DFT results

α-cristobalite SiO<sub>2</sub>(101) surface with 4.9 single silanol groups per nm², band of the Si-O stretch of OH bonded to Si (mixed with the bend of OH bonded to Si; motion of the slab's own bonds; 3 modes per cell) at the reacting site before the step O-H* + SiPh(OMe)3 → O-SiPh(OMe)2* + MeOH, 1.6 nm² supercell by r2SCAN+rVV10 (remark: such values missed their lab check in r2SCAN+rVV10) -> lowest harmonic frequency in the band 891 cm⁻¹, harmonic wave number of the uppermost mode in the band 918 cm⁻¹, harmonic vibrational frequency for an electric field normal to the surface 916 cm⁻¹, infrared absorption wavenumber (harmonic approx., in-plane field) 902 cm⁻¹
hydroxyl-terminated α-Al<sub>2</sub>O<sub>3</sub>(0001) (15.3 μ-OH/nm²), band of the Al-O stretch of OH bonded to two Al (mixed with the motion of the slab's own bonds; 3 modes per cell) at the reacting site after the step O-H* + HfCl4 → O-HfCl3* + HCl, 1.4 nm² supercell by r2SCAN+rVV10 (remark: such values missed their lab check in r2SCAN+rVV10; the product may have lower forms; less sure, as it couples to atoms that were held) -> lowest harmonic frequency in the band 690 cm⁻¹, harmonic wave number of the uppermost mode in the band 710 cm⁻¹, harmonic vibrational frequency for an electric field normal to the surface 704 cm⁻¹, infrared absorption wavenumber (harmonic approx., in-plane field) 699 cm⁻¹
(2×1) Si(001) with H termination everywhere else, band of the rock of CH3 bonded to Ge (2 modes per cell) at the reacting site after the step SiH3CH3(g) → SiH3* + CH3* (at the two atoms of one dimer (bare Ge and bare Ge)), 2.4 nm² supercell by r2SCAN+rVV10 (remark: the product may have lower forms) -> lowest harmonic frequency in the band 787 cm⁻¹, harmonic wave number of the uppermost mode in the band 794 cm⁻¹
(0001) surface of β-Si<sub>3</sub>N<sub>4</sub> bearing 6.0 NH<sub>2</sub> and 6.0 NH per square nanometer, band of the rock of CH3 bonded to N (the 3rd highest in wavenumber of 4 such; 4 modes per cell) at the reacting site after the step N-H* + HfCp(NMe2)3 → N-Hf(C5H5)(NMe2)2* + HNMe2, 1.5 nm² supercell by r2SCAN+rVV10 (remark: such values missed their lab check in r2SCAN+rVV10; the product may have lower forms) -> lowest harmonic frequency in the band 1070 cm⁻¹, harmonic wave number of the uppermost mode in the band 1108 cm⁻¹
hydroxylated monoclinic HfO<sub>2</sub>(-111) with terminal OH, bridging OH and H<sub>2</sub>O densities of 2.3, 2.3 and 2.3 nm⁻² respectively, band of the O-H stretch of hydrogen-bonded OH2 bonded to Hf (3 modes per cell), 1.3 nm² supercell by r2SCAN+rVV10 (remark: such values missed their lab check in r2SCAN+rVV10) -> lowest harmonic frequency in the band 2874 cm⁻¹, harmonic wave number of the uppermost mode in the band 2887 cm⁻¹
Ge(100)-(2×1), with one H on each dimer atom, band of the wag of CH2 bonded to C and N (mixed with the umbrella of CH3 bonded to C; 3 modes per cell) at the reacting site after the step Ge-H* + Hf(NEtMe)4 → Ge-Hf(NEtMe)3* + HNEtMe, 1.3 nm² cell by r2SCAN+rVV10 (remark: the product may have lower forms) -> lowest harmonic frequency in the band 1369 cm⁻¹, harmonic wave number of the uppermost mode in the band 1377 cm⁻¹